At the r2SCAN meta-GGA level, near-interfacial V_O in a stack of nitrided SiO2 on the polar basal planes of 4H-SiC (2.3 Å into the amorphous SiO2 from interface 1, the Si face, (0001), of 4H-SiC against nitrided SiO2, total charge +1, reaction: Si-H-Si → Si-Si + H on a nearby anion) (remark: one path at one site in one model; a higher saddle may be missing; not checked against measurements) shows a forward barrier of 2.82 eV.

According to HSE06 hybrid DFT, a regular Hf-O bond near the interface of amorphous HfO2 on amorphous SiO2 (0.9 Å into the amorphous HfO2 from interface 2, total charge 0, reaction: Hf-O + H2 → Hf-H + H-O) (remark: one path at one site in one model; the bonds that change differ from those named; not checked against measurements) has a forward barrier of 1.30 eV, a reverse barrier of 0.58 eV and a reaction energy (final less initial state) of 0.72 eV.

According to r2SCAN meta-GGA, a regular O atom near the interface of Al2O3 on cation-terminated In0.5Ga0.5As(001) (0.8 Å into the amorphous Al2O3 from interface 2, the lower cation-terminated (001) face of In0.5Ga0.5As against Al2O3, total charge +1, reaction: H in a bond of the channel → H on the interface's O) (remark: one path at one site in one model; the bonds that change differ from those named; not checked against measurements) has a forward barrier of 0.91 eV.

At the RPBE level, a Si dangling bond (backed by three O) near the interface of SiO2 on Si(001) (model 2) (2.6 Å into the amorphous SiO2 from interface 1, total charge 0, reaction: Si-Cl + H2O → Si-OH + HCl) (remark: one path at one site in one model; not checked against measurements) shows a forward barrier of 1.25 eV, a reverse barrier of 1.84 eV and a reaction energy (final less initial state) of -0.59 eV.